Computed values

crystal	system	theory	remark	binding energy per atom against free atoms (positive if bound) [eV]
Pd 5-mer on Si(111) with a complete CH3 termination of one CH3 on every top Si atom	lowest-energy isomer identified, without surface reaction	r2SCAN+rVV10	this method missed its lab check; an atom lies within the surface; the lowest form lies wholly beneath the top layer; rests on an intact structure that is metastable against reacting with the surface; the flat form isn't level	3.75
a 5-atom Sn cluster on a free monolayer of MoS2, with one top S in 16 missing	lowest form found, unreacted with the surface	r2SCAN+rVV10	this method missed its lab check	3.11
6-atom Nb cluster on bare distorted cubic TaN(100)	lowest-energy isomer identified, without surface reaction	PBEsol	the same calculation in r2SCAN+rVV10 missed its lab check; rests on an intact structure that is metastable against reacting with the surface; the program warned about an electronic state; a soft, vacancy-free slab, unlike the real crystal	6.73
Nb cluster with 6 atoms on Ta(110)	lowest-energy isomer identified, without surface reaction	PBEsol	the same calculation in r2SCAN+rVV10 missed its lab check; the program warned about an electronic state	7.27
Mn_3 adsorbed on TMS-functionalized α-cristobalite SiO2(101) (2.4 O-TMS and 2.4 OH groups per nm²)	lowest-energy isomer identified, without surface reaction	rev-vdW-DF2	the same calculation in r2SCAN+rVV10 missed its lab check; may include a change of the surface itself; an atom lies within the surface; rests on an intact structure that is metastable against reacting with the surface; its magnetic state differs between methods	0.97